Simulation summary

Ag2ZnSiS4 (Pc), +3% uniaxial strain along [010], other dimensions held / GLLB-SC / calculated smallest direct gap 3.269 eV [lab value: unstrained Ag2ZnSiS4 (monoclinic, Pc): band gap 3.28 eV (direct)]